Simulation summary

With DFT (PBEsol), we obtain for a Mn-on-Cr substitution in GaCr3 (Pm-3n, cubic) (1 out of 24) (remark: doubtful) an electronic density of states near the Fermi level (within about 0.4 eV) of 0.675 states/eV per atom. With DFT (LDA), we obtain for a Ta-on-W substitution in SnWSe4 (P-6m2, hexagonal) (1 out of 4) an electronic density of states near the Fermi level (within about 0.4 eV) of 0.365 states/eV per atom. Calculations on a S-on-B substitution in AlB2-type yttrium diboride (1 out of 16) with DFT (PBE) yield an electronic density of states near the Fermi level (within about 0.4 eV) of 0.286 states/eV per atom. Calculations on Hf substituting for Nb in TaNbC2 (P4/mmm) (1 in 8) with rev-vdW-DF2 yield an electronic density of states near the Fermi level (within about 0.4 eV) of 0.340 states/eV per atom.